1. cubic cobalt (Fm-3m), Cu solute atom at the (111) surface, Cu dopant occupying a step-edge Co lattice site, one dopant per 7.3 Å step length, non-reconstructed (332) vicinal slab, 11.3 Å terraces, close-packed B-step with a triangular microfacet: RPBE on rescaled PBEsol geometries magnetic moment on the Cu atom 0.1 Bohr magnetons